First-principles data

We ran HSE06@PBE on β-Ge3N4(0001) surface in P6_3/m (7.7 Å slab) and found that its IP is 6.80 eV.
We ran revPBE on the (110) surface of gamma-CuBr in F-43m (6.1 Å film) and found that its IP is 4.61 eV.
We ran HSE06@PBE on the (010) surface of MgCd2SeTe2 in Cm (11.2 Å film) and found that its IP is 6.06 eV.
When a sheet of GeC in P63/mmc (2 layers) is calculated with LDA, the IP is 4.89 eV.